{"formula": "SrCuMnGe2", "sg": "I-4m2", "xc": "r²SCAN", "elastic stiffness constant C13 [GPa]": 44.96, "elastic stiffness constant C33 [GPa]": 127.0, "elastic stiffness constant C44 [GPa]": 55.08, "maximum local spin moment [μ_B]": 3.910, "orbital magnetic moment of the most magnetic element [μ_B]": 0.012, "Poisson's ratio ν_H in the Hill approximation": 0.221}
{"formula": "TiRu2Ni", "sg": "P4/mmm", "xc": "r²SCAN", "elastic stiffness constant C13 [GPa]": 218.2, "elastic stiffness constant C33 [GPa]": 299.5, "elastic stiffness constant C44 [GPa]": 158.7, "Poisson's ratio ν_H in the Hill approximation": 0.314, "isotropic aggregate V_P [km/s]": 6.337, "transverse acoustic velocity v_T in polycrystalline form [km/s]": 3.299}
{"formula": "YSb2O4Cl", "sg": "P4/mmm", "xc": "PBEsol", "elastic stiffness constant C13 [GPa]": 35.30, "elastic stiffness constant C33 [GPa]": 103.6, "elastic stiffness constant C44 [GPa]": 27.36, "Poisson's ratio ν_H in the Hill approximation": 0.271, "isotropic aggregate V_P [km/s]": 5.014, "transverse acoustic velocity v_T in polycrystalline form [km/s]": 2.809}
{"formula": "V2CoNi3", "sg": "P4/mmm", "xc": "r²SCAN", "elastic stiffness constant C13 [GPa]": 172.6, "elastic stiffness constant C33 [GPa]": 350.7, "elastic stiffness constant C44 [GPa]": 138.2, "maximum local spin moment [μ_B]": 2.039, "Poisson's ratio ν_H in the Hill approximation": 0.335, "isotropic aggregate V_P [km/s]": 6.118}
{"formula": "Sc2HfPd", "sg": "P4/mmm", "xc": "r²SCAN", "elastic stiffness constant C13 [GPa]": 73.02, "elastic stiffness constant C33 [GPa]": 112.0, "elastic stiffness constant C44 [GPa]": 51.16, "Poisson's ratio ν_H in the Hill approximation": 0.306, "isotropic aggregate V_P [km/s]": 4.425, "transverse acoustic velocity v_T in polycrystalline form [km/s]": 2.339}
{"formula": "MgP2O6", "sg": "P-31m", "xc": "PBEsol", "elastic stiffness constant C13 [GPa]": 54.28, "elastic stiffness constant C33 [GPa]": 233.9, "elastic stiffness constant C44 [GPa]": 71.03, "Poisson's ratio ν_H in the Hill approximation": 0.233, "isotropic aggregate V_P [km/s]": 9.268, "transverse acoustic velocity v_T in polycrystalline form [km/s]": 5.468}
{"formula": "D022 TaAl3", "xc": "PBEsol", "elastic stiffness constant C13 [GPa]": 59.39, "elastic stiffness constant C33 [GPa]": 290.6, "elastic stiffness constant C44 [GPa]": 109.8, "Poisson's ratio ν_H in the Hill approximation": 0.189, "isotropic aggregate V_P [km/s]": 6.395, "transverse acoustic velocity v_T in polycrystalline form [km/s]": 3.961}
{"formula": "ScNi2Zn", "sg": "P4/mmm", "xc": "HSE06", "elastic stiffness constant C13 [GPa]": 74.04, "elastic stiffness constant C33 [GPa]": 256.1, "elastic stiffness constant C44 [GPa]": 54.09, "Poisson's ratio ν_H in the Hill approximation": 0.327}
{"formula": "Na2SiMoN4", "sg": "I-4", "case": "with the lattice vectors of Na2GeMoN4", "xc": "HSE06", "elastic stiffness constant C13 [GPa]": 50.85, "elastic stiffness constant C33 [GPa]": 117.5, "elastic stiffness constant C44 [GPa]": 62.17, "Poisson's ratio ν_H in the Hill approximation": 0.204, "isotropic aggregate V_P [km/s]": 6.404, "transverse acoustic velocity v_T in polycrystalline form [km/s]": 3.905}
{"formula": "D022-MgAl3", "sg": "I4/mmm", "xc": "r²SCAN", "elastic stiffness constant C13 [GPa]": 51.91, "elastic stiffness constant C33 [GPa]": 117.7, "elastic stiffness constant C44 [GPa]": 45.51, "Poisson's ratio ν_H in the Hill approximation": 0.270, "isotropic aggregate V_P [km/s]": 7.162, "transverse acoustic velocity v_T in polycrystalline form [km/s]": 4.022}
{"formula": "TaPd2Cu", "sg": "I4/mmm", "xc": "HISS", "elastic stiffness constant C13 [GPa]": 173.7, "elastic stiffness constant C33 [GPa]": 343.9, "elastic stiffness constant C44 [GPa]": 108.7, "Poisson's ratio ν_H in the Hill approximation": 0.339}
{"formula": "Ba2AgNiSb2", "sg": "P-6m2", "xc": "r²SCAN", "elastic stiffness constant C13 [GPa]": 29.36, "elastic stiffness constant C33 [GPa]": 66.44, "elastic stiffness constant C44 [GPa]": 25.96, "maximum local spin moment [μ_B]": 0.281, "Poisson's ratio ν_H in the Hill approximation": 0.287, "isotropic aggregate V_P [km/s]": 3.595}
{"formula": "LiAg2TaSe4", "sg": "P-42m", "xc": "AM05", "elastic stiffness constant C13 [GPa]": 5.34, "elastic stiffness constant C33 [GPa]": 28.35, "elastic stiffness constant C44 [GPa]": 4.34, "Poisson's ratio ν_H in the Hill approximation": 0.293}
{"formula": "SbGaO2S", "sg": "P4mm", "xc": "LDA", "elastic stiffness constant C13 [GPa]": 63.80, "elastic stiffness constant C33 [GPa]": 140.6, "elastic stiffness constant C44 [GPa]": 20.31, "Poisson's ratio ν_H in the Hill approximation": 0.337}
{"formula": "KBaAs", "sg": "P-62m", "xc": "N12", "elastic stiffness constant C13 [GPa]": 13.08, "elastic stiffness constant C33 [GPa]": 48.07, "elastic stiffness constant C44 [GPa]": 13.40, "Poisson's ratio ν_H in the Hill approximation": 0.289, "isotropic aggregate V_P [km/s]": 3.140, "transverse acoustic velocity v_T in polycrystalline form [km/s]": 1.712}
{"formula": "Pt3In", "sg": "I4/mmm", "xc": "PBEsol", "elastic stiffness constant C13 [GPa]": 203.7, "elastic stiffness constant C33 [GPa]": 273.5, "elastic stiffness constant C44 [GPa]": 74.81, "Poisson's ratio ν_H in the Hill approximation": 0.384, "isotropic aggregate V_P [km/s]": 4.054, "transverse acoustic velocity v_T in polycrystalline form [km/s]": 1.760}